Calculated properties

Crystal	Symmetry	Case	Method	Result
InCuFe2Se4	I-42m	Cd dopant on an In site (CdIn), substitution level 1/4	PBEsol+DMFT	largest lasting moment of a d shell in the paramagnet 3.851 μB; largest instantaneous moment of a d shell 3.888 μB
AlB2-type YB2	P6/mmm	-	vdW-DF-cx	density of states within about 0.4 eV of the Fermi level 0.351 states/eV per atom